Calculated properties

## HfPd3Zn2 (space group P-3m1)
r2SCAN meta-GGA results
formation energy from the elements: -0.63 eV/atom

## TcOs (space group P6̄m2, hexagonal)
r2SCAN meta-GGA results
nearest-neighbour Tc–Os distance: 2.68 Å